First-principles data

Formula & Symmetry & System & Functional & Bader charge of the Sr atom in charge state +1 [e] & Bader charge of the Sr atom in charge state 0 [e] & Bader charge of the Sr atom in charge state -1 [e] \\
\hline
cubic BAs & F-43m & Sr on B's site & r2SCAN meta-GGA & 1.21 & 1.22 & 1.22 \\